Compound & Symmetry & Theory & Mean atomic volume [A^3/atom] \\
\hline
SnPt$_2$Te$_6$ & #164 & optB88-vdW & 28.8 \\